Formula, System, Method, Remark, Result
bare RuAl(110), "ordered monolayer of the amine C10H6F17N (R-NH2 → RNH2*, R = 1H,1H,2H,2H-perfluorodecyl), 2.28 molecules per nm², 2 per cell", rev-vdW-DF2, not checked against measurements; r2SCAN+rVV10's magnetism here may be an artefact, energy change per molecule on reaction of the gas with the uncoated surface (negative if energy is released) -1.86 eV; grafting energy per unit area from the vapour onto the ungrafted surface (negative = favourable) -4.2 eV/nm²; bare-substrate work function 4.94 eV
"Si(111), with one OH on each top Si atom", "ordered monolayer of the silanetriol C10H7F17O3Si (O-H* + R-Si(OH)3 → O-Si(OH)2R* + H2O, R = 1H,1H,2H,2H-perfluorodecyl), packing density 2.61 molecules/nm², 1 per supercell", BEEF-vdW on rev-vdW-DF2 geometries, not checked against measurements; the silanes aren't cross-linked, energy change per molecule on reaction of the gas with the uncoated surface (negative if energy is released) -1.50 eV
Ta(110) (clean surface), "ordered monolayer of the phosphonic acid C8H19O3P (R-PO(OH)2 → RPO3* + H2, R = octyl), packing density 5.21 molecules/nm², 2 per supercell", rev-vdW-DF2, not checked against measurements, energy change per molecule on reaction of the gas with the uncoated surface (negative if energy is released) -4.11 eV; grafting energy per unit area from the vapour onto the ungrafted surface (negative = favourable) -21.4 eV/nm²; bare-substrate work function 5.06 eV
Pt(111) (clean surface), "ordered monolayer of the sulfonic acid C12H26O3S (R-SO3H → RSO3* + ½ H2, R = dodecyl), packing density 3.75 molecules/nm², 1 per supercell", rev-vdW-DF2, not checked against measurements, energy change per molecule on reaction of the gas with the uncoated surface (negative if energy is released) -1.40 eV; grafting energy per unit area from the vapour onto the ungrafted surface (negative = favourable) -5.3 eV/nm²; bare-substrate work function 5.99 eV
unfunctionalized GaN(10-10), "ordered monolayer of the thiol C12H23F3S (R-SH → RS* + H*, R = 12,12,12-trifluorododecyl, H* on a surface anion), packing density 3.04 molecules/nm², 1 per supercell", r²SCAN+rVV10 on rev-vdW-DF2 geometries, not checked against measurements, energy change per molecule on reaction of the gas with the uncoated surface (negative if energy is released) -3.94 eV
unfunctionalized MgO(100), "ordered monolayer of the sulfonic acid C8H18O3S (R-SO3H → RSO3* + H*, R = octyl, H* on a surface anion), packing density 3.25 molecules/nm², 2 per supercell", BEEF-vdW on rev-vdW-DF2 geometries, not checked against measurements, energy change per molecule on reaction of the gas with the uncoated surface (negative if energy is released) -2.37 eV
Ir(111) (clean surface), "ordered monolayer of the thiol C10H5F17S (R-SH → RS* + ½ H2, R = 1H,1H,2H,2H-perfluorodecyl), packing density 3.14 molecules/nm², 2 per supercell", rev-vdW-DF2, not checked against measurements; a thicker slab probably binds a little more strongly, energy change per molecule on reaction of the gas with the uncoated surface (negative if energy is released) -2.41 eV; grafting energy per unit area from the vapour onto the ungrafted surface (negative = favourable) -7.6 eV/nm²
unpassivated (0001) face of hexagonal La2O3, "ordered monolayer of the amine C6H7N (R-NH2 → RNH2*, R = phenyl), packing density 4.99 molecules/nm², 2 per supercell", r²SCAN+rVV10 on rev-vdW-DF2 geometries, not checked against measurements, energy change per molecule on reaction of the gas with the uncoated surface (negative if energy is released) -0.90 eV
Cu(100) (clean surface), "ordered monolayer of the alcohol C18H38O (R-OH → RO* + ½ H2, R = octadecyl), packing density 3.94 molecules/nm², 1 per supercell", BEEF-vdW on rev-vdW-DF2 geometries, not checked against measurements, energy change per molecule on reaction of the gas with the uncoated surface (negative if energy is released) -1.25 eV; bare-substrate work function 4.73 eV
Rh(111) (clean surface), "ordered monolayer of the alkyne C20H38 (R-C≡CH → RCC* + ½ H2, R = octadecyl), packing density 4.6 molecules/nm², 2 per supercell", optB88-vdW on rev-vdW-DF2 geometries, not checked against measurements, energy change per molecule on reaction of the gas with the uncoated surface (negative if energy is released) -3.98 eV
4H-polytype SiC(0001) with every topmost Si atom bearing one OH, "ordered monolayer of the aminosilane C6H17NSi (O-H* + R-SiMe2(NMe2) → O-SiMe2R* + HNMe2, R = ethyl), packing density 2.04 molecules/nm², 1 per supercell", BEEF-vdW on rev-vdW-DF2 geometries, not checked against measurements; on the hexagonally stacked one of this polytype's two terraces, energy change per molecule on reaction of the gas with the uncoated surface (negative if energy is released) -0.30 eV
clean rutile TiO2 (110) surface, "ordered monolayer of the alcohol C4H10O (R-OH → RO* + H*, R = butyl, H* on a surface anion), packing density 2.61 molecules/nm², 1 per supercell", rev-vdW-DF2, not checked against measurements; sensitive to the slab's thickness, energy change per molecule on reaction of the gas with the uncoated surface (negative if energy is released) -1.45 eV; grafting energy per unit area from the vapour onto the ungrafted surface (negative = favourable) -3.8 eV/nm²
bare NiAl(110), "ordered monolayer of the alcohol C18H38O (R-OH → RO* + ½ H2, R = octadecyl), 4.33 molecules per nm², 1 per cell", BEEF-vdW on rev-vdW-DF2 geometries, not checked against measurements, energy change per molecule on reaction of the gas with the uncoated surface (negative if energy is released) -1.90 eV; bare-substrate work function 4.90 eV
bare β-Ga2O3(010), "ordered monolayer of the amine C18H39N (R-NH2 → RNH2*, R = octadecyl), 2.91 molecules per nm², 2 per cell", r²SCAN+rVV10 on rev-vdW-DF2 geometries, "not checked against measurements; the uncoated surface has a lower, rebuilt form; includes a rearrangement of the surface", energy change per molecule on reaction of the gas with the uncoated surface (negative if energy is released) -3.19 eV
uncoated wurtzite-phase ZnO (10-10), "ordered monolayer of the thiol C11H22S (R-SH → RS* + H*, R = undec-10-enyl, H* on a surface anion), packing density 3.98 molecules/nm², 2 per supercell", BEEF-vdW on rev-vdW-DF2 geometries, not checked against measurements, energy change per molecule on reaction of the gas with the uncoated surface (negative if energy is released) -2.25 eV
Au(111) (clean surface), "ordered monolayer of the sulfonic acid C4H10O3S (R-SO3H → RSO3* + ½ H2, R = butyl), packing density 3.43 molecules/nm², 1 per supercell", optB88-vdW on rev-vdW-DF2 geometries, not checked against measurements; without the herringbone reconstruction, energy change per molecule on reaction of the gas with the uncoated surface (negative if energy is released) -0.53 eV
Re(0001) (clean surface), "ordered monolayer of the amine C18H39N (R-NH2 → RNH2*, R = octadecyl), packing density 5.08 molecules/nm², 1 per supercell", optB88-vdW on rev-vdW-DF2 geometries, not checked against measurements, energy change per molecule on reaction of the gas with the uncoated surface (negative if energy is released) -2.88 eV
unfunctionalized RuO2(110), "ordered monolayer of the phosphonic acid C12H27O3P (R-PO(OH)2 → RPO3H* + H*, R = dodecyl, H* on a surface anion), packing density 2.55 molecules/nm², 1 per supercell", rev-vdW-DF2, "not checked against measurements; r2SCAN+rVV10's magnetism here may be an artefact; without spin, though the layer may be magnetic", energy change per molecule on reaction of the gas with the uncoated surface (negative if energy is released) -4.35 eV; grafting energy per unit area from the vapour onto the ungrafted surface (negative = favourable) -11.1 eV/nm²
"H-passivated diamond(111) surface, with every outermost C atom capped by one H", "ordered monolayer of the alkene C20H40 (C-H* + R-CH=CH2 → C-CH2CH2R*, R = octadecyl), packing density 3.65 molecules/nm², 1 per supercell", optB88-vdW on rev-vdW-DF2 geometries, not checked against measurements, energy change per molecule on reaction of the gas with the uncoated surface (negative if energy is released) -2.29 eV
"bare tetragonal SrTiO3(001), SrO-ended", "ordered monolayer of the alcohol C8H18O (R-OH → RO* + H*, R = octyl, H* on a surface anion), packing density 3.3 molecules/nm², 1 per supercell", r²SCAN+rVV10 on rev-vdW-DF2 geometries, not checked against measurements, energy change per molecule on reaction of the gas with the uncoated surface (negative if energy is released) -1.98 eV
Ta-terminated (0001) face of θ-TaN, "ordered monolayer of the thiol C8H18S (R-SH → RS* + ½ H2, R = octyl), packing density 3.84 molecules/nm², 2 per supercell", optB88-vdW on rev-vdW-DF2 geometries, "not checked against measurements; the uncoated surface has a lower, rebuilt form", energy change per molecule on reaction of the gas with the uncoated surface (negative if energy is released) -3.66 eV
clean (001) surface of monoclinic WO3, "ordered monolayer of the thiol C6HF5S (R-SH → RS* + H*, R = pentafluorophenyl, H* on a surface anion), packing density 3.69 molecules/nm², 2 per supercell", rev-vdW-DF2, "not checked against measurements; protons moved, so the layer isn't quite the equation's product", energy change per molecule on reaction of the gas with the uncoated surface (negative if energy is released) -0.91 eV; grafting energy per unit area from the vapour onto the ungrafted surface (negative = favourable) -3.3 eV/nm²
bare Nb(110), "ordered monolayer of the phosphonic acid C18H39O3P (R-PO(OH)2 → RPO3H* + ½ H2, R = octadecyl), 5.21 molecules per nm², 2 per cell", BEEF-vdW on rev-vdW-DF2 geometries, not checked against measurements, energy change per molecule on reaction of the gas with the uncoated surface (negative if energy is released) -3.58 eV; bare-substrate work function 4.68 eV
Ti(0001) (clean surface), "ordered monolayer of the phosphonic acid C12H27O3P (R-PO(OH)2 → RPO3H* + ½ H2, R = dodecyl), packing density 3.37 molecules/nm², 1 per supercell", rev-vdW-DF2, "not checked against measurements; r2SCAN+rVV10's magnetism here may be an artefact; without spin, though the layer may be magnetic", energy change per molecule on reaction of the gas with the uncoated surface (negative if energy is released) -4.80 eV; grafting energy per unit area from the vapour onto the ungrafted surface (negative = favourable) -16.2 eV/nm²
bare Co(0001), "ordered monolayer of the phosphonic acid C18H39O3P (R-PO(OH)2 → RPO3* + H2, R = octadecyl), 4.76 molecules per nm², 1 per cell", r²SCAN+rVV10 on rev-vdW-DF2 geometries, not checked against measurements, energy change per molecule on reaction of the gas with the uncoated surface (negative if energy is released) -3.40 eV; bare-substrate work function 5.11 eV
Ag(111) (clean surface), "ordered monolayer of the carboxylic acid C8H8O2 (R-COOH → RCOO* + ½ H2, R = benzyl), packing density 4.63 molecules/nm², 2 per supercell", r²SCAN+rVV10 on rev-vdW-DF2 geometries, not checked against measurements, energy change per molecule on reaction of the gas with the uncoated surface (negative if energy is released) -0.89 eV; bare-substrate work function 4.53 eV
Ni(111) (clean surface), "ordered monolayer of the carboxylic acid C5H10O2 (R-COOH → RCOO* + ½ H2, R = butyl), packing density 4.81 molecules/nm², 1 per supercell", rev-vdW-DF2, not checked against measurements, energy change per molecule on reaction of the gas with the uncoated surface (negative if energy is released) -1.15 eV; grafting energy per unit area from the vapour onto the ungrafted surface (negative = favourable) -5.5 eV/nm²; bare-substrate work function 5.37 eV
unfunctionalized TiC(100), "ordered monolayer of the phosphonic acid C6H7O3P (R-PO(OH)2 → RPO3H* + ½ H2, R = phenyl), packing density 4.29 molecules/nm², 2 per supercell", optB88-vdW on rev-vdW-DF2 geometries, not checked against measurements, energy change per molecule on reaction of the gas with the uncoated surface (negative if energy is released) -2.39 eV
OH-terminated α-Al2O3(0001) with a bridging OH density of 15.3 nm⁻², "ordered monolayer of the aminosilane C16H34F3NSi (O-H* + R-SiMe2(NMe2) → O-SiMe2R* + HNMe2, R = 12,12,12-trifluorododecyl), packing density 2.56 molecules/nm², 2 per supercell", BEEF-vdW on rev-vdW-DF2 geometries, not checked against measurements, energy change per molecule on reaction of the gas with the uncoated surface (negative if energy is released) -0.78 eV
bare rutile GeO2(110), "ordered monolayer of the carboxylic acid C13H26O2 (R-COOH → RCOO* + H*, R = dodecyl, H* on a surface anion), 4.2 molecules per nm², 3 per cell", optB88-vdW on rev-vdW-DF2 geometries, "not checked against measurements; sensitive to the slab's thickness; protons moved, so the layer isn't quite the equation's product", energy change per molecule on reaction of the gas with the uncoated surface (negative if energy is released) -3.18 eV
β-Si3N4(0001) with 6.0 OH and 6.0 NH per nm², "ordered monolayer of the aminosilane C10H12F5NSi (O-H* + R-SiMe2(NMe2) → O-SiMe2R* + HNMe2, R = pentafluorophenyl), 2 molecules per nm², 1 per cell", rev-vdW-DF2, "not checked against measurements; the uncoated surface has a lower, rebuilt form", energy change per molecule on reaction of the gas with the uncoated surface (negative if energy is released) -1.09 eV; grafting energy per unit area from the vapour onto the ungrafted surface (negative = favourable) -2.2 eV/nm²
W(110) (clean surface), "ordered monolayer of the thiol C18H38S (R-SH → RS* + ½ H2, R = octadecyl), packing density 3.54 molecules/nm², 1 per supercell", BEEF-vdW on rev-vdW-DF2 geometries, not checked against measurements, energy change per molecule on reaction of the gas with the uncoated surface (negative if energy is released) -3.28 eV; bare-substrate work function 5.06 eV